When a surface Y atom (bonded to 5 O, and to O of the adsorbate; 0.8 Å below the adsorbate-free surface's top heavy atom) beside reacted hexafluoroacetylacetone (enol) (split into C5HF6O2 (on Y) and H (on O)) on C-type (bixbyite) Y2O3(111) without adsorbates (coverage 0.52 per nm²) is calculated with HSE06 ΔSCF on r²SCAN+rVV10 geometries (remark: its lab check passed, but had no case like this; other products may be lower; less sure for a transition metal in a compound), the Y 3d5/2 BE shift from the substrate signal is 0.50 eV.